First-principles data

Crystal  Symmetry  Method  Result
HfRhAu2  Pmmn  r2SCAN  stiffness coefficient c11 304 GPa; stiffness coefficient c12 129 GPa; stiffness coefficient c13 133 GPa; stiffness coefficient c22 335 GPa; stiffness coefficient c23 137 GPa; stiffness coefficient c33 279 GPa
intermetallic LaGaSn2  P4/mmm, no. 123  r2SCAN  interband part of Im ε(ω) at a photon energy of 3 eV 12; interband part of Im ε(ω) at a photon energy of 5 eV 6.7
intermetallic Ti3NbV8  R3m, no. 160  r2SCAN  Bader volume averaged over Ti sites 12.0 Å^3; Bader volume averaged over Nb sites 18.4 Å^3; Bader volume averaged over V sites 15.6 Å^3
Pd7AgAs2  I4/mmm  r2SCAN  mean imaginary dielectric constant ε₂ due to interband transitions at wavelengths of 800 to 2500 nm 39
intermetallic Nd3Pt2  R-3, no. 148  r2SCAN  Bader volume averaged over Nd sites 23.1 Å^3; Bader volume averaged over Pt sites 31.6 Å^3
intermetallic BaCaAu2  P4/mmm, no. 123  r2SCAN  position of the reflectivity dip 500 nm; minimum reflectance of the dip 23 %
Ba2PrOsO6 (barium praseodymium osmium oxide)  Fm-3m, no. 225  r2SCAN  separation of the two highest valence bands in the VBM spin channel 0.30 eV
BiMgGa2O6  C2/c  HSE06  calculated minimum direct energy gap 0.89 eV; calculated Eg^SOC 0.81 eV